First-principles data

Task: estimate the r2SCAN+rVV10 result for a top Al atom (originally bonded to 3 O) carrying 2 CF3COO (the surface has 2 H on its O atoms) on pristine amorphous Al2O3 surface (1.11 nm² supercell) (remark: one patch of a glass that a learned potential made).
Answer: Al Bader charge 2.60 e, summed ligand Bader charge -1.80 e, displacement of the Al atom away from the surface 0.73 Å, d_min(Al–surface) 1.76 Å and number of bonds still linking the Al atom to the surface 3

Task: estimate the r2SCAN+rVV10 result for a top Al atom (originally bonded to 5 F) carrying 1 PMe3 on amorphous form of AlF3 (1.39 nm² supercell) (remark: a state may be metastable; one site of one small amorphous model).
Answer: Al Bader charge 2.59 e, summed ligand Bader charge 0.13 e, displacement of the Al atom away from the surface 0.17 Å, d_min(Al–surface) 1.81 Å and number of bonds still linking the Al atom to the surface 3